Calculated properties

RPBE at r2SCAN's lattice gives a nearest-neighbor O_i–Be_Si pair in 4H-SiC (4H polytype, charge -1, Cs symmetry, local vibrational mode: the 3rd highest of 4, in a phonon gap) (remark: its lab check passed, but had no case like this) a harmonic wavenumber ν̃ of 706 cm^-1. PBEsol ΔSCF on r2SCAN+rVV10 geometries predicts that a C atom (in C5H6HfO; bonded to H, 2 C and Hf; one of 5 alike) of the adsorbed product of the step (O)2Hf(C5H5)(NMe2)* + H2O → (O)2Hf(C5H5)(OH)* + HNMe2 (earlier: HfCp(NMe2)3 binds at O-H and loses NMe2 as HNMe2, then the grafted group loses NMe2 as HNMe2 to another O-H) on hydroxylated monoclinic HfO2(-111), with 2.3 terminal OH and 2.3 bridging OH per nm² (coverage 0.76 per nm²) (remark: not checked against measurements; the product may have lower forms) has a C 1s BE shift from gas-phase CpHf(NMe2)3 (reference atom: C bonded to H, 2 C and Hf) of -0.21 eV. DFT (r2SCAN) gives Cr at the Cu(111)/TaN(0001) coincidence interface with Ta-terminated WC-type TaN (solute on an Cu site, 1.1 Å from the interface, 0.66 nm²/solute, 4:3 matched surface cells, rotated 30°, TaN strained by -0.6%/-0.6%) (remark: not checked against measurements; an idealized interface, with no sites tried inside the TaN) a segregation energy relative to a substitutional site in bulk Cu (negative = favorable segregation) of 0.13 eV. r2SCAN on HSE06 geometries predicts that Al on Si's site next to interstitial H in HfSiO4 (space group I41/amd) (charge -1, spin 1/2, about C1 symmetry, nucleus: O with 1 Al at 1.75 Å, 1 H at 1.90 Å and 2 Hf at 2.04 to 2.20 Å, 1.9 Å from the atom with the most spin) (remark: this charge is never the stable one; in a test radical the isotropic part was over 25% off the all-electron value) has an isotropic hyperfine interaction with the oxygen-17 nucleus of -67.5 MHz and an anisotropic part b of the ¹⁷O hyperfine interaction (A∥ = a_iso + 2b) of -21.0 MHz. transition-state theory on RPBE//r2SCAN+rVV10 predicts that the etch step (*N)SiF3 + CH3F(g) → *N(CH3) + SiF4(g) (CH3F breaking the last Si-N back bond; once the site has reacted with 2 HF) on β-Si3N4(0001) at surface densities of 6.0 F nm⁻² and 6.0 NH nm⁻² (cell area 1.50 nm²) (remark: r2SCAN+rVV10 missed its lab check on barriers) has a log base 10 of the number of barrier crossings per second per open site from the gas at 25 °C and 1 Torr of -54.8, a log base 10 of the number of barrier crossings per second per open site from the gas at 250 °C and 1 Torr of -30.7 and a log base 10 of the number of barrier crossings per second per open site from the gas at 600 °C and 1 Torr of -17.7. rev-vdW-DF2//r2SCAN+rVV10 gives the reaction O(surface) + 2 HBr(g) → 2 Br(surface) + H2O(g) on initially bare hexagonal La2O3(0001), after replacing 5.8 O per nm² by 2 Br each (1.20 nm² cell) (remark: not checked against measurements; a rebuilt layer, which a real surface needn't reach) an average reaction energy from zero to this coverage of -2.69 eV and an incremental reaction energy, averaged from 3.3 per nm² up to this coverage of -2.63 eV. optB88-vdW//rev-vdW-DF2 gives the reaction SiH2I2* → SiH2I* + I* on Si-terminated Mo3Si(110) precovered with 3.7 N(CH3)2 per nm² (supercell area of 1.35 nm²) (remark: the same calculation in rev-vdW-DF2 missed its lab check on clean surfaces' barriers; the layer rearranges into a higher form than its reference, and a lower one may exist; the search may have missed a lower arrangement of the layer) an activation energy from the adsorbed reactant of 0.11 eV, a reverse Ea relative to isolated adsorbed products of 0.82 eV and a transition-state energy relative to that on the clean surface, both referenced to the gas phase of 0.41 eV. r2SCAN + harmonic transition-state theory predicts that F interstitial migration in Nb2N (space group P-31m) (highest-D direction, (001) in-plane) (remark: not checked against measurements; the barrier for three-dimensional diffusion is at rougher settings; one hop wasn't confirmed by a DFT saddle, so a barrier may be higher) has a log10 diffusivity (m²/s, T = 100 °C) of -15.2, a log10 diffusivity (m²/s, T = 400 °C) of -11.4, a log10 diffusivity (m²/s, T = 800 °C) of -9.7, an apparent activation energy of the diffusion coefficient at 400 °C of 0.63 eV and a log₁₀[D₀/(m² s⁻¹)] at 400 °C of -6.6. optB88-vdW//rev-vdW-DF2 gives CH2CH(CH2)NC(CH3)NC(CH2)CH2 on Al-terminated NiAl(100) (remark: the same calculation in rev-vdW-DF2 missed its lab check) a reaction energy to form it from the gases CH4, NH3 and H2 of 4.19 eV. LAK on r2SCAN geometries predicts that an H atom (neighbours In at 1.79 Å (which has 5 O), In at 2.31 Å (5 O); nearest O at 2.31 and 2.58 Å) at an O vacancy holding two H (charge 0; as two H on metals; the missing O was bonded to 4 In; nearest metals In at 1.9 Å, In at 2.1 Å, In at 2.4 Å, In at 2.6 Å and In at 3.4 Å) in amorphous In-Zn oxide (In:Zn = 2:1) (remark: such values missed their lab check, which had only other elements; a learned potential made the glass) has a ²H quadrupole coupling constant C_Q of 0.046 MHz and an EFG tensor asymmetry of 0.30. DFT (r2SCAN) predicts that a nearest-neighbor Sn_Si–C_Si pair in quartz (SiO2) (space group P3_221) (energetically preferred configuration in each charge state) (remark: not checked against measurements) has a minimum principal component of the elastic dipole tensor for q = 0 (positive = expansive) of -7.6 eV, a second-largest principal component of the elastic dipole tensor for charge state 0 (positive if the defect expands the lattice) of -3.1 eV and a largest eigenvalue of the defect force-dipole tensor at charge 0 (positive when the defect expands the lattice) of 1.8 eV. harmonic transition-state theory on r2SCAN+rVV10//rev-vdW-DF2 predicts that RuF5* + AlCl3* → AlCl3F* + RuF4* on RuAl(110) (Al/Ru termination) (remark: the same calculation in rev-vdW-DF2 missed its lab check on barriers; the energy of spin polarization is rev-vdW-DF2's; the path may rise further; only an estimate, as no saddle converged; the slab's lower magnetic state isn't used; further bonds break past the saddle) has a log10 of the reverse rate coefficient in s⁻¹ per surface site at 300 °C, for unit coverages of the reacting species of 3.2.